{"formula": "Ti₆Ru₂ZnCd₃", "sg": "I4mm", "xc": "DFT-PBEsol", "polycrystalline longitudinal sound velocity [km s⁻¹]": 5.200, "transverse acoustic velocity v_T in polycrystalline form [km s⁻¹]": 2.625, "Debye temperature from elastic wave velocities [K]": 346.1}
{"formula": "M'-YTaO4", "sg": "P2/c", "case": "+3% shear strain between [010] and [100]", "xc": "DFT-HSE06", "mean NN distance [Å]": 1.970, "minimum first-shell distance around Ta [Å]": 1.863, "distance from tantalum to the furthest atom in its first coordination sphere [Å]": 2.222}
{"formula": "CaH₄O₂BrCl", "sg": "Imm2", "xc": "DFT-PBEsol", "effective mass of electrons [m_0]": 0.46}
{"formula": "Ca3BBiO3", "sg": "P63/mmc", "xc": "MACE-MPA-0+D3(BJ) (machine-learned potential)", "G_H [GPa]": 39.07, "Young's modulus E in the Hill approximation [GPa]": 94.76, "C11 [GPa]": 122.6, "C12 [GPa]": 39.90, "C13 [GPa]": 19.82, "C33 [GPa]": 97.62}
{"formula": "Mg₂NBr", "sg": "R-3m", "xc": "PET-OMat-S+D3(BJ) (machine-learned potential)", "G_H [GPa]": 56.67, "Young's modulus E in the Hill approximation [GPa]": 138.6, "C11 [GPa]": 211.9, "C12 [GPa]": 43.52, "C13 [GPa]": 24.84, "C33 [GPa]": 153.6}
{"formula": "CrN", "sg": "I4/mmm", "xc": "DFT-HSE06", "remark": "doubtful", "calculated E_gap [eV]": 1.2}
{"formula": "InGa₄P₂As₃", "sg": "R3m", "xc": "MACE-MPA-0 (machine-learned potential)", "remark": "without LO-TO splitting", "top zone-centre optical mode [1/cm]": 351}
{"formula": "ordered CdSe₀.₅Te₀.₅", "sg": "R3m", "xc": "PBEsol0", "calculated minimum vertical band gap [eV]": 1.558}
{"formula": "ordered Sn₀.₂Ge₀.₇Si₀.₁", "sg": "Imm2", "xc": "optPBE-vdW", "enthalpy of formation [eV atom⁻¹]": 0.0}
{"formula": "Sr₂HgMoO₆", "sg": "I4/m", "xc": "DFT-HSE06", "enthalpy of formation [eV atom⁻¹]": -2.0}
{"formula": "CaCu2Sn2", "sg": "C2/m", "xc": "AM05", "enthalpy of formation [eV atom⁻¹]": -0.3}
{"formula": "strontium orthosilicate", "sg": "Fddd", "measured": "Sr2SiO4 (phase not stated): formation enthalpy -2305 kJ/mol", "xc": "r²SCAN+D4", "enthalpy of formation [eV atom⁻¹]": -3.3}
{"formula": "PtSeTe", "sg": "C2/m", "xc": "r²SCAN+D3(BJ)", "lowest q = 0 optical phonon frequency ν_opt (minus sign if imaginary) [1/cm]": 76.34}
{"formula": "ScGaN2", "sg": "Cmmm", "xc": "DFT-r2SCAN", "calculated E_gap [eV]": 1.4}
{"formula": "L12 Au₃Cu", "case": "+1% isotropic strain within the (110) plane", "xc": "DFT-r2SCAN", "remark": "doubtful: the k-mesh, or the interpolation on it, may be too coarse", "N(E) within ~0.2 eV of E_F [states/eV per atom]": 0.314, "average v_F [10⁵ m/s]": 9.074}
{"formula": "CaScNi₂Al₄", "sg": "Amm2", "xc": "DFT-r2SCAN", "N(E) within ~0.2 eV of E_F [states/eV per atom]": 0.476}
{"formula": "Zn2Cd2SeS2Te", "sg": "Cm", "xc": "DFT-HSE06", "cell volume per atom [Å³/atom]": 26}
{"formula": "CdMgPtSb", "sg": "F-43m", "xc": "r²SCAN+SOC", "cell volume per atom [Å³/atom]": 20}
{"formula": "SrZrSi₂O₇", "sg": "C2", "case": "+1% isotropic strain within the (001) plane", "xc": "DFT-PBEsol", "strain energy E_s [meV/atom]": 1.579, "average of the two in-plane principal stresses (tension taken as positive) [GPa]": 1.968}
{"formula": "Mg3Pt4Zn", "sg": "I4/mmm", "xc": "DFT-HSE06", "cell volume per atom [Å³/atom]": 15}
{"formula": "InGaPSb", "sg": "P222₁", "xc": "DFT-PBEsol", "Debye temperature from elastic wave velocities [K]": 265.5}
{"formula": "MgCdRh₂N₂", "sg": "P4/mmm", "xc": "DFT-r2SCAN", "C33 [GPa]": 632.4, "C44 [GPa]": 36.14, "Poisson's ratio (Voigt–Reuss–Hill average)": 0.338, "polycrystalline longitudinal sound velocity [km s⁻¹]": 5.371, "transverse acoustic velocity v_T in polycrystalline form [km s⁻¹]": 2.660, "Debye temperature from elastic wave velocities [K]": 372.5}
{"formula": "Ca₃LaY₃O₉", "sg": "R3", "xc": "MACE-MPA-0+D3(BJ) (machine-learned potential)", "enthalpy of formation [eV atom⁻¹]": -3.4}
{"formula": "LuIr", "sg": "P6₃/mmc", "case": "-1.2% [0001] uniaxial strain", "xc": "DFT-PBEsol", "N(E) within ~0.2 eV of E_F [states/eV per atom]": 0.956, "average v_F [10⁵ m/s]": 3.924, "strain energy E_s [meV/atom]": 0.816, "uniaxial tensile stress (negative in compression) [GPa]": -1.409}